* Pt2SSe3, free-standing 2D crystal: PBEsol (remark: doubtful) E_vac − E_CBM 4.3 eV
* VNbCN [P-6m2]: PBEsol (remark: without LO-TO splitting) ω_max(Γ) 731 cm^-1
* ScAlN2 [P3m1], at 4 GPa: SevenNet-0 (machine-learned potential) average volume per atom 12 A^3/atom
* Lu2Ge2O5 [P-3m1], at 3 GPa: PBE a-axis lattice constant 3.380 Å, mean nearest-neighbour (NN) spacing 2.257 Å, shortest center-to-vertex distance in the Ge coordination polyhedron 2.380 Å, distance from germanium to the furthest atom in its first coordination sphere 2.405 Å